Calculated properties

## H/Si₀.₅Ge₀.₅(100)-(2×1) with two H per dimer, one on each atom, C atom (in C2H5Zn; bonded to 2 H, C and Zn) of the adsorbed product of the step Si-H* + ZnEt2 → Si-ZnEt* + C2H6, 0.82 nm⁻² coverage
r2SCAN+rVV10 results
remark: one random arrangement of the alloy; the product may have lower forms
minimum bond distance r_min(C–H): 1.09 Å
longest C–H bond: 1.10 Å
d_C-C: 1.53 Å
carbon–zinc bond length: 1.94 Å
height z (z = 0 at the top heavy atom of the adsorbate-free surface): 3.6 Å